| compound | space group | system | method | remark | surface formation energy [J/m2] | measured |
|---|---|---|---|---|---|---|
| (11-20)-oriented AlLaSi₂ surface | P-3m1 | 4.2 Å thick film | PBEsol | - | 1.1 | - |
| WRu12 | Im-3 | (001) surface, 10.7 Å film | PET-OMat-S (machine-learned potential) | - | 2.7 | - |
| SrIrRh2Ga4 | R-3m | (10-10) surface, 4.8 Å film | BLYP | doubtful: it includes the strain energy of another functional's geometry | 0.9 | - |
| (001)-oriented Al₂ZnCu₃ surface | Imma | 18.8 Å thick film | PET-OMAD-S (machine-learned potential) | - | 1.0 | - |
| NbCuAl | I4mm | (100) surface, 4.3 Å film | HSE06 | doubtful: it includes the strain energy of another functional's geometry | 2.2 | - |
| (001)-oriented IrFe₂ surface | C2/m | 5.8 Å thick film | r²SCAN+rVV10 | - | 3.0 | - |
| (001)-oriented BiCa₂F surface | P2₁/c | 3.4 Å thick film | r2SCAN | - | 0.5 | - |
| Ba3CaMg | Cmcm | (010) surface, 12.1 Å film | r2SCAN | - | 0.3 | - |
| HfNbCN | P3m1 | (11-20) surface, 4.7 Å film | r2SCAN | - | 3.0 | - |
| (111)-oriented WCs₂Br₆ surface | Fm-3m | 6.1 Å thick film | optB88-vdW | doubtful: it includes the strain energy of another functional's geometry | 0.2 | - |
| (100)-oriented Al₄InSb₅ surface | I-4 | 14.8 Å thick film | PBEsol | - | 0.8 | - |
| (0001)-oriented CoSr₃C₃N₃ surface | P6₃/m | 5.3 Å thick film | GAM | doubtful: it includes the strain energy of another functional's geometry | 0.5 | - |
| (100)-oriented Pt₃Co₄ surface | I4/mmm | 6.6 Å thick film | EAM (force field) | - | 2.6 | - |
| (100)-oriented Si₂CSn surface | Fmm2 | 9.2 Å thick film | PBEsol | - | 1.1 | - |
| (0001)-oriented Nb₃Ta₄ surface | R-3m | 13.2 Å thick film | PBEsol | - | 2.9 | - |
| InAl2Sb3 | Cc | (010) surface, 13.3 Å film | PBEsol | - | 0.5 | - |
| (10-10)-oriented Ga₃N₂P surface | P31m | 10.2 Å thick film | GAM | doubtful: it includes the strain energy of another functional's geometry | 0.4 | - |
| Ba2PtCu | R3m | (11-20) surface, 4.4 Å film | r2SCAN | - | 0.5 | - |
| RhPtCu2 | R3m | (11-20) surface, 5.3 Å film | HSE12 | doubtful: it includes the strain energy of another functional's geometry | 2.0 | - |
| (0001)-oriented Pt₂Te surface | P6₃/mmc | 17.4 Å thick film | mBEEF | doubtful: it includes the strain energy of another functional's geometry | 1.9 | - |
| (100)-oriented WHf₂Si₂ surface | P4/mbm | 16.5 Å thick film | r2SCAN | - | 2.7 | - |
| (001)-oriented Hf₄ScN₄ surface | I4/m | 4.5 Å thick film | PBEsol | - | 1.7 | - |
| (010)-oriented NiPdPt₂Fe₂ surface | Cm | 5.7 Å thick film | r2SCAN | - | 2.2 | - |
| TiRuO3 | P21/m | (001) surface, 13.4 Å film | r2SCAN | - | 0.8 | - |
| SrCuO6I | P312 | (11-20) surface, 7.7 Å film | SevenNet-l3i5 (machine-learned potential) | - | 0.8 | - |
| (11-20)-oriented InHgPSe surface | R3m | 12.6 Å thick film | PBEsol | - | 0.4 | - |
| (100)-oriented CrB-type VB surface | - | 7.5 Å thick film | LDA | - | 5.0 | - |
| (10-11)-oriented Au₃Pd₃Mg surface | P6₃/m | 7.6 Å thick film | r2SCAN | - | 1.5 | - |
| (11-20)-oriented 4H-Ag surface | P6₃/mmc | 4.3 Å thick film | PBEsol | - | 1.2 | Ag (Fm-3m): mean surface energy = 1.1 J/m² |
| (10-10)-oriented Ag₃Pt₂Sc₃ surface | P-62m | 6.3 Å thick film | HSEsol | doubtful: it includes the strain energy of another functional's geometry | 1.9 | - |
| RbBiF6 | R-3 | (11-20) surface, 15.7 Å film | r2SCAN | - | 0.1 | - |
| (010)-oriented HgCd₃Se₄ surface | Pmn2₁ | 14.9 Å thick film | LDA | - | 0.3 | - |